First-principles data

Formula; Space group; Functional; Volume [Å³/atom]
LiMg2Al9Sb8Te4; I222; r2SCAN+rVV10; 29.9
Y2OsRh; Fm-3m, No. 225; r2SCAN; 19.8
AgCu2Ga3O6; P-3m1, No. 164; HSE06; 11.3
Na3Ti6O14; Pm, No. 6; r2SCAN; 12.7
BaCoN; P4/mmm; r2SCAN; 19.8
lanthanum platinum borocarbide; I4/mmm, No. 139; r2SCAN; 13.5
Ta7S12; P-31m, No. 162; r2SCAN+rVV10; 18.4
CsTaSb2; I-42d, No. 122; HSE06+D3; 42.6
Ta2Nb3O12; Pbcn, No. 60; r2SCAN; 18.2
Ba2Ag2O5; P42/m; r2SCAN; 17.1
La3BeAlO7; P63, No. 173; r2SCAN+U; 13.2
HfCoP; Pnma, No. 62; r2SCAN; 13.4
Sr2La4Ni7Ru5; C2/m, No. 12; r2SCAN; 17.5
NaSr4GdYAl(BO3)6; P1; r2SCAN; 11.8
Ta3Ni7Te2; P-4m2, No. 115; r2SCAN; 16.4
Ca2ZnGaAsO3; P4/nmm, No. 129; r2SCAN; 14.4